Rb4PdPtCl8 (space group I4/mmm, tetragonal) | revTPSS (remark: doubtful: it includes the strain energy of another functional's geometry) | energy of mixing from Rb2PtCl4 and Rb2PdCl4 in the P4/mmm structure -0.399 meV/atom